Ca2SrB12O21 (Pm)
functional: r2SCAN meta-GGA
theoretical Eg: 7.16 eV

NbCdLaSrO6 (P2_1)
functional: HSE06 hybrid DFT
theoretical Eg: 5.04 eV